DFT results

aqueous reaction In(OH)2(H2O)-OSi(OH)3 + F⁻ (In–O cleavage, In silicate cluster model), 3 further explicit waters, etchant at 1 mol/L, an alternative to the lowest path found, a path on which the metal first binds the new group | ωB97M-V/SMD//B3LYP-D4 (remark: this method missed its lab check; the metal has fewer neighbors than in many solids, so may react far more easily than its film; the metal may hold too few waters; ωB97M-V's barriers on metals are below measured ones; forms with a further bridge, which can be much lower, were left out) | Gibbs energy barrier at 25 °C (largest rise from the reactants or any minimum reached first): 39.4 kJ/mol